Benchmark for PrCo3Ga2 (P6/mmm)

Lattice constant c. Calculations give 3.841 Å with DFT (PBE). In the lab it is 4.114 Å (HoNi2.6Ga2.4 type).

Lattice constant a. Calculations give 9.158 Å with DFT (PBE). Measurements give 8.885 Å (HoNi2.6Ga2.4 type).